compound & case & theory & remark & Bader charge on the attacked P atom [e] & q$_{Bader}$(leaving O) [e] & net atomic charge of the molecule's S from Bader analysis [e] & AIM charge on the hydrogen atom being transferred [e] \\
\hline
borophosphosilicate glass (Si$_{28}$B$_6$P$_4$O$_{75}$, B:P:Si = 3:2:14) & reaction P-O + H2S → P-SH + H-O of one molecule with one P-O bond, one typical 1.56 Å bond, attacked P coordination: 4 O, leaving O coordination: 1 P + 1 Si, angle at leaving O: 134°, molecule adjacent, before reaction & r2SCAN+rVV10 & the glass is a bond-switching model & 3.77 & -1.60 & -0.06 & 0.09 \\